DFT results

TaFeGe (space group #189), AFM, alternating (0001) planes | r2SCAN+rVV10 | magnetic moment 0.00 μ_B/atom
Li₂FeNiO₄ (space group #119), (110) plane strained biaxially by +1.6%, remaining dimensions unchanged | vdW-DF-cx | magnetic moment 0.45 μ_B/atom